[MACE-MPA-0+D3(BJ) (machine-learned potential)] ZrPtS4 (P-1, #2): formation energy = -0.95 eV/atom
[HSE06] Sc2Pd6B (Fm-3m, #225) (remark: doubtful: it includes the strain energy of another functional's geometry): formation energy = -0.97 eV/atom